Simulation summary

orthorhombic CuCrO4 [Cmcm], (112) surface | r²SCAN | E_surf 0.4 J/m²
rhombohedral ZnMn2WO6 [R3] | r²SCAN | maximum atomic magnetic moment μ_max 4.07 Bohr magnetons | saturation magnetisation μ_0M_s 0.00 T | E(lowest non-FM order) − E(FM) -42 meV per magnetic atom
CdZn2Se3 [Cc] | G0W0 with spin-orbit coupling | calculated band-gap energy 2.2 eV
tetragonal Li2CaGeO4 [I-42m] | HSE06+D3 | total magnetic moment per atom 0.0 μB per atom